Computed values

We ran r²SCAN+D3(BJ)-ATM on a (11-20)-oriented Mg₂InN surface [R-3m] (9.6 Å thick film) and found that its surface energy γ is 1.33 J/m².
We ran PET-OMAD-S (machine-learned potential) on a (10-11)-oriented La₂Y₃ surface [R-3m] (9.3 Å thick film) and found that its surface energy γ is 0.79 J/m².
When a (110)-oriented Pt₈Ga surface [I4/mmm] (11.7 Å thick film) is calculated with PET-OMat-S (machine-learned potential), the surface energy γ is 1.80 J/m².
We ran HSE on a (10-10)-oriented Pd₂Te₃ surface [P-3m1] (14.2 Å thick film) (remark: doubtful: it includes the strain energy of another functional's geometry) and found that its surface energy γ is 0.27 J/m².
We ran HISS on a (010)-oriented Sb₄Se₃Te₃ surface [Immm] (9.1 Å thick film) (remark: doubtful: it includes the strain energy of another functional's geometry) and found that its surface energy γ is 0.10 J/m².
We ran r²SCAN on a (11-20)-oriented Pb₃CdTe₄ surface [R-3m] (6.7 Å thick film) and found that its surface energy γ is 0.38 J/m².
When a (110)-oriented W₂Pt₃Pd surface [Pmm2] (4.5 Å thick film) is calculated with mBEEF (remark: doubtful: it includes the strain energy of another functional's geometry), the surface energy γ is 2.00 J/m².
When a (10-10)-oriented AuCoS₂ surface [R-3m] (3.8 Å thick film) is calculated with r²SCAN (remark: doubtful: it includes the strain energy of another functional's geometry), the surface energy γ is 0.94 J/m².
When the (110) surface of Au4Cu5Zn [C2/m] (11.2 Å film) is calculated with PET-OMat-S (machine-learned potential), the surface energy γ is 1.22 J/m².
We ran LDA on a (010)-oriented La₆GeTe₃S₂ surface [C2/m] (12.9 Å thick film) (remark: doubtful: it includes the strain energy of another functional's geometry) and found that its surface energy γ is 0.93 J/m².
We ran SevenNet-l3i5 (machine-learned potential) on a (110)-oriented Ta₃Nb₄ surface [I4/mmm] (9.3 Å thick film) and found that its surface energy γ is 1.86 J/m².
When the (101) surface of BaAl2Si2 [I4/mmm] (12.0 Å film) is calculated with LDA (remark: doubtful: it includes the strain energy of another functional's geometry), the surface energy γ is 0.95 J/m².
When the (001) surface of MgNb2S4 [Pnnm] (8.4 Å film) is calculated with LDA (remark: doubtful: it includes the strain energy of another functional's geometry), the surface energy γ is 1.83 J/m².
When a (100)-oriented GaAl₂As₃ surface [Pmn2₁] (6.0 Å thick film) is calculated with HSE, the surface energy γ is 0.82 J/m².
We ran MACE-MPA-0 (machine-learned potential) on a (100)-oriented CeScSb surface [I4/mmm] (8.8 Å thick film) and found that its surface energy γ is 0.91 J/m².
When a (10-10)-oriented MgScGa surface [P6₃/mmc] (4.1 Å thick film) is calculated with SCAN+rVV10 (remark: doubtful: it includes the strain energy of another functional's geometry), the surface energy γ is 1.69 J/m².
When the (001) surface of Fe4Co3 [I4/mmm] (9.8 Å film) is calculated with EAM (force field), the surface energy γ is 1.81 J/m².
When a (100)-oriented Au₂Zn₃ surface [Fdd2] (9.2 Å thick film) is calculated with mBEEF (remark: doubtful: it includes the strain energy of another functional's geometry), the surface energy γ is 0.66 J/m².
We ran GGA-PBEsol on a (010)-oriented KNaTl₂O₂ surface [Cm] (5.3 Å thick film) and found that its surface energy γ is 0.40 J/m².
We ran r²SCAN+SOC on a (100)-oriented ScHfSn surface [P4/nmm] (10.5 Å thick film) (remark: doubtful: it includes the strain energy of another functional's geometry) and found that its surface energy γ is 1.67 J/m².
When the (100) surface of Sc5Al3 [I4/mmm] (6.5 Å film) is calculated with r²SCAN, the surface energy γ is 1.33 J/m².
We ran PET-OMat-S (machine-learned potential) on a (100)-oriented Ag₂Zn₈Ga surface [C2/m] (20.1 Å thick film) and found that its surface energy γ is 0.84 J/m².
When a (100)-oriented HfRhNiZn surface [I-4m2] (4.0 Å thick film) is calculated with HSE (remark: doubtful: it includes the strain energy of another functional's geometry), the surface energy γ is 1.93 J/m².
We ran HSEsol on a (110)-oriented platinum digermanide surface [Pnnm] (12.7 Å thick film) (remark: doubtful: it includes the strain energy of another functional's geometry) and found that its surface energy γ is 1.05 J/m².
We ran LDA on the (110) surface of Mg2NbPd3 [P4/mmm] (6.2 Å film) (remark: doubtful: it includes the strain energy of another functional's geometry) and found that its surface energy γ is 1.75 J/m².
When a (100)-oriented ScMnGe surface [P4/nmm] (9.5 Å thick film) is calculated with HSE (remark: doubtful: it includes the strain energy of another functional's geometry), the surface energy γ is 1.69 J/m².
When the (100) surface of LaPdGe2Si [I4mm] (8.9 Å film) is calculated with r²SCAN+D3(BJ)-ATM, the surface energy γ is 1.06 J/m².
When a (001)-oriented WSi₂O₆ surface [C2/c] (4.8 Å thick film) is calculated with r²SCAN+rVV10 (remark: doubtful: it includes the strain energy of another functional's geometry), the surface energy γ is 1.64 J/m².
When the (010) surface of Sc2PtPdGa4 [Amm2] (10.6 Å film) is calculated with HSE (remark: doubtful: it includes the strain energy of another functional's geometry), the surface energy γ is 1.61 J/m².
When a (110)-oriented VWPd₄ surface [P4/mmm] (5.8 Å thick film) is calculated with HSE (remark: doubtful: it includes the strain energy of another functional's geometry), the surface energy γ is 2.02 J/m².
When a (100)-oriented BaAg₂BSe₄ surface [I-42m] (13.6 Å thick film) is calculated with GGA-PBEsol, the surface energy γ is 0.42 J/m².
When a (100)-oriented Ga₅As₃Sb₂ surface [I-4m2] (8.3 Å thick film) is calculated with MS-PBEl (remark: doubtful: it includes the strain energy of another functional's geometry), the surface energy γ is 0.52 J/m².